crystal  symmetry  functional  result  expt.
monoclinic NbCoO4  C2/m  r²SCAN+U  shear modulus G 82 GPa; Young's modulus 215 GPa  -
hexagonal MnHfSi  P-62m  r2SCAN  total magnetic moment per atom 0.88 μ_B/atom  -
BaAu8As  Immm  r2SCAN  ρ 13.98 g/cc; formation energy with respect to competing phases 69 meV atom⁻¹; cohesion energy 3.49 eV/atom; DOS at EF 0.15 per eV per atom  -
cubic Zn2MgLa  Fm-3m  r2SCAN  formation energy from the elements -0.34 eV/atom  -
(ClO2F)(ClF3)  P1  r²SCAN+rVV10  total magnetic moment per atom 0.00 μ_B/atom  -
2H-molybdenum diselenide  P63/mmc  r²SCAN+D4  ρ 6.61 g/cc; formation energy with respect to competing phases -232 meV atom⁻¹  density = 6.9 g/cm³ (2H)
orthorhombic YSI  Pmmn  r²SCAN+rVV10  formation energy from the elements -2.08 eV/atom  -
cubic Ni16Y6Si7  Fm-3m  r2SCAN  formation energy from the elements -0.66 eV/atom  -